First-principles data

At the HSE06@PBE level, an ultrathin sheet of Bi2Sb4Te9 (in-plane strain: -2%, biaxial) shows a computed VBM–CBM gap of 1.21 eV.
At the PBEsol level, Ga3PAs2 [P3m1] shows a computed VBM–CBM gap of 0.44 eV.
According to PW91, Ta2NbC3 [P-6] has a computed VBM–CBM gap of 0.00 eV.
According to MS2, Cu2InGaSe4 [I-4] (+1.5% (100) biaxial strain) (remark: doubtful: so small a gap may close between the k-points) has a computed VBM–CBM gap of 0.07 eV.
At the HSE06@PBE level, In3GaSe4 [P3m1] ([11-20] axis strained uniaxially by -1%) shows a computed VBM–CBM gap of 1.06 eV.
According to HSE06@PBE, LiZnNbO4 [P4122] (+1.6% uniaxial strain along [001]) has a computed VBM–CBM gap of 4.95 eV.
At the HSE06 level, MgAg2SiS4 [P1] shows a computed VBM–CBM gap of 2.46 eV.
At the PBEsol level, NaAlSiO4 [P63] shows a computed VBM–CBM gap of 4.06 eV.